compound, symmetry, case, method, calculated band gap E_g [eV]
cubic Si4Ge3C, "P-43m, #215", +3% axial strain along [111] at fixed cross-section, SCAN, 0.00